Calculated properties

Task: estimate the HSE06 on r²SCAN geometries result for an O atom (bonded to 1 In, 1 Ga and 1 Zn; to 1 In, 1 Ga and 2 Zn without the defect; 2.60 Å from the defect) at an O vacancy holding two H (charge +2; as one H on metal and a hydroxyl; the missing O was bonded to 1 In, 1 Ga and 1 Zn; nearest metals Zn at 1.9 Å, Ga at 2.0 Å, In at 2.5 Å, Ga at 2.7 Å and Ga at 3.1 Å) in amorphous InGaZnO4 (remark: such values missed their lab check; a learned potential made the glass).
Answer: electric quadrupole coupling constant C_Q of the O-17 nucleus 5.50 MHz

Task: estimate the HSE06 on r²SCAN geometries result for an O atom (bonded to 1 In and 2 Ga; 1.72 Å from the defect) at an O vacancy (charge +2; the missing O was bonded to 1 In and 2 Ga; nearest metals Ga at 1.9 Å, In at 2.5 Å, Ga at 2.7 Å, In at 3.4 Å and Ga at 3.5 Å) in amorphous In-Ga-O with In:Ga = 1:1 (remark: such values missed their lab check; a learned potential made the glass; includes a lasting rearrangement of the glass).
Answer: electric quadrupole coupling constant C_Q of the O-17 nucleus 5.49 MHz

Task: estimate the LAK on r²SCAN geometries result for an O atom (bonded to 4 In; 3.82 Å from the defect) at an O vacancy (charge 0; the missing O was bonded to 4 In; nearest metals In at 2.0 Å, In at 2.0 Å, In at 2.4 Å, In at 2.7 Å and In at 4.0 Å) in glassy In2O3 (remark: such values missed their lab check; a learned potential made the glass; it may ionize in a larger cell).
Answer: electric quadrupole coupling constant C_Q of the O-17 nucleus -2.16 MHz

Q: What does r2SCAN meta-GGA give for an O atom (bonded to 1 Ga and 2 Zn; 3.10 Å from the defect) at an O vacancy holding one H (charge +1; as H on metal; the missing O was bonded to 2 Ga and 1 Zn; nearest metals Ga at 1.8 Å, Zn at 1.9 Å, Zn at 2.5 Å, Ga at 3.2 Å and Zn at 3.6 Å) in amorphous Ga-Zn-O with Ga:Zn = 1:2 (remark: such values missed their lab check; a learned potential made the glass; includes a lasting rearrangement of the glass)?
A: The electric quadrupole coupling constant C_Q of the O-17 nucleus is 5.58 MHz and the electric field gradient asymmetry parameter is 0.69.

Task: estimate the r2SCAN meta-GGA result for an O atom (bonded to 3 In; 3.24 Å from the defect) at interstitial H (charge -1; as H on metal; nearest metals Zn at 1.8 Å, In at 2.0 Å, In at 2.1 Å, Zn at 3.2 Å and In at 3.3 Å) in amorphous mixed oxide of indium, gallium and zinc in the atomic proportions 10:1:1 (remark: such values missed their lab check; a learned potential made the glass; usually not the lowest form at this charge).
Answer: electric quadrupole coupling constant C_Q of the O-17 nucleus 5.73 MHz and electric field gradient asymmetry parameter 0.23

Q: What does LAK on r²SCAN geometries give for an O atom (bonded to 1 In and 2 Ga at 1.83 to 2.07 Å) in amorphous mixed oxide of indium, gallium and zinc in the atomic proportions 2:1:1 (quenched structure 6, no defects) (remark: such values missed their lab check; a learned potential made the glass)?
A: The electric quadrupole coupling constant C_Q of the O-17 nucleus is 4.97 MHz.

Q: What does r2SCAN meta-GGA give for an O atom (bonded to 3 In and 1 Zn; 3.44 Å from the defect) at interstitial H (charge -1; as a hydroxyl; nearest metals Zn at 2.6 Å, In at 2.6 Å, In at 2.7 Å, Ga at 2.8 Å and Ga at 3.1 Å) in amorphous mixed oxide of indium, gallium and zinc in the atomic proportions 4:2:3 (remark: such values missed their lab check; a learned potential made the glass; it may ionize in a larger cell; metals trap two of the electrons, and in HSE06 such forms are almost never as stable as charge +1)?
A: The electric quadrupole coupling constant C_Q of the O-17 nucleus is 4.04 MHz and the electric field gradient asymmetry parameter is 0.08.

Q: What does r²SCAN with semicore states give for an O atom (bonded to 3 Ga at 1.89 to 1.95 Å) in amorphous In-Ga-Zn oxide (In:Ga:Zn = 2:3:1) (defect-free, quenched sample 2) (remark: such values missed their lab check; a learned potential made the glass)?
A: The electric quadrupole coupling constant C_Q of the O-17 nucleus is 4.79 MHz.

Q: What does r2SCAN meta-GGA give for an O atom (bonded to 4 Zn; 3.99 Å from the defect) at an O vacancy holding two H (charge 0; as two H on metals; the missing O was bonded to 1 In and 3 Zn; nearest metals Zn at 2.1 Å, Zn at 2.1 Å, Zn at 2.3 Å, In at 2.3 Å and Zn at 3.2 Å) in amorphous In-Zn-O with In:Zn = 1:3 (remark: such values missed their lab check; a learned potential made the glass)?
A: The electric quadrupole coupling constant C_Q of the O-17 nucleus is 3.86 MHz and the electric field gradient asymmetry parameter is 0.76.

Q: What does HSE06 on r²SCAN geometries give for an O atom (bonded to 2 In and 1 Ga at 1.83 to 2.27 Å) in amorphous mixed oxide of indium, gallium and zinc in the atomic proportions 1:2:1 (quenched structure 3, no defects) (remark: such values missed their lab check; a learned potential made the glass)?
A: The electric quadrupole coupling constant C_Q of the O-17 nucleus is 4.15 MHz.

Task: estimate the HSE06 on r²SCAN geometries result for an O atom (bonded to 4 In; 3.08 Å from the defect) at an O vacancy holding one H (charge +1; as H on metal; the missing O was bonded to 2 In, 1 Ga and 1 Zn; nearest metals Ga at 1.9 Å, In at 2.4 Å, In at 2.5 Å, Zn at 2.6 Å and In at 3.4 Å) in amorphous mixed oxide of indium, gallium and zinc in the atomic proportions 3:1:1 (remark: such values missed their lab check; a learned potential made the glass).
Answer: electric quadrupole coupling constant C_Q of the O-17 nucleus -2.03 MHz

Q: What does r²SCAN with semicore states give for an O atom (bonded to 4 Zn at 1.92 to 2.03 Å) in amorphous In-Ga-Zn oxide (In:Ga:Zn = 1:1:4) (defect-free, quenched sample 4) (remark: such values missed their lab check; a learned potential made the glass)?
A: The electric quadrupole coupling constant C_Q of the O-17 nucleus is 1.59 MHz.

Q: What does LAK on r²SCAN geometries give for an O atom (bonded to 3 In and 1 Ga; 2.99 Å from the defect) at an O vacancy (charge 0; the missing O was bonded to 4 In; nearest metals In at 1.9 Å, In at 2.1 Å, In at 2.2 Å, In at 2.6 Å and In at 3.6 Å) in amorphous In-Ga-O with In:Ga = 2:1 (remark: such values missed their lab check; a learned potential made the glass; it may ionize in a larger cell)?
A: The electric quadrupole coupling constant C_Q of the O-17 nucleus is 1.98 MHz.

Q: What does r2SCAN meta-GGA give for an O atom (bonded to 1 In and 3 Zn; 3.25 Å from the defect) at an O vacancy holding two H (charge 0; as two H on metals; the missing O was bonded to 2 In and 1 Ga; nearest metals Ga at 1.8 Å, In at 2.1 Å, Zn at 3.0 Å, In at 3.2 Å and Zn at 3.4 Å) in amorphous mixed oxide of indium, gallium and zinc in the atomic proportions 5:1:6 (remark: such values missed their lab check; a learned potential made the glass; includes a lasting rearrangement of the glass)?
A: The electric quadrupole coupling constant C_Q of the O-17 nucleus is 3.54 MHz and the electric field gradient asymmetry parameter is 0.55.

Task: estimate the r²SCAN with semicore states result for an O atom (bonded to 1 In and 2 Zn at 1.92 to 2.04 Å) in amorphous In-Ga-Zn oxide (In:Ga:Zn = 3:1:2) (defect-free, quenched sample 7) (remark: such values missed their lab check; a learned potential made the glass).
Answer: electric quadrupole coupling constant C_Q of the O-17 nucleus 3.07 MHz

Q: What does LAK on r²SCAN geometries give for an O atom (bonded to 2 In and 1 Zn; to 3 In and 1 Zn without the defect; 3.72 Å from the defect) at interstitial H (charge -1; as a hydroxyl; nearest metals Zn at 2.4 Å, Zn at 2.6 Å, In at 2.7 Å, In at 2.7 Å and Zn at 2.8 Å) in amorphous mixed oxide of indium, gallium and zinc in the atomic proportions 2:1:3 (remark: such values missed their lab check; a learned potential made the glass; it may ionize in a larger cell; metals trap two of the electrons, and in HSE06 such forms are almost never as stable as charge +1; includes a lasting rearrangement of the glass)?
A: The electric quadrupole coupling constant C_Q of the O-17 nucleus is 3.74 MHz.